Simulation summary

Calculations on NdFeO3 [Pm-3m] (at 20 GPa) with r2SCAN (remark: not the ground state) yield a N(E) within ~0.2 eV of E$_{F}$ of 1.368 states/eV per atom, a spin polarization around the Fermi energy of 66.46 % and a maximum local spin moment of 2.939 μ_B. Experimentally, NdFeO3 (Pnma) at ambient pressure has an ordered moment of 4.57 μB (for Fe, 43 K). Calculations on PtRu [R$\bar{3}$m] (biaxially strained by +1% in the (0001) plane, cell otherwise fixed) with LDA (VWN) yield a N(E) within ~0.2 eV of E$_{F}$ of 1.436 states/eV per atom and an avg. Fermi velocity v$_{F}$ of 4.326 10⁵ m/s. Calculations on Fe$_{2}$BaP$_{2}$I$_{2}$ [C2/m] (lattice fixed to that of BaFe$_{2}$P$_{2}$Br$_{2}$) with PBEsol yield a N(E) within ~0.2 eV of E$_{F}$ of 0.485 states/eV per atom, a spin polarization around the Fermi energy of 22.27 % and a maximum local spin moment of 1.165 μ_B. With PBEsol, we obtain for Bi$_{2}$In$_{2}$Co$_{3}$ [C2/m] a N(E) within ~0.2 eV of E$_{F}$ of 1.013 states/eV per atom, a spin polarization around the Fermi energy of -34.07 % and a maximum local spin moment of 0.555 μ_B.